S-containing symmetric tilt CSL boundary Σ13 (510)[001] in fcc-Cu, solute coverage of 1.02 nm⁻² / GGA-PBEsol (remark: the same calculation in r2SCAN missed its lab check) / ΔE_seg of the lowest-energy segregation site vs. the most stable bulk Cu site (negative = favourable) -0.98 eV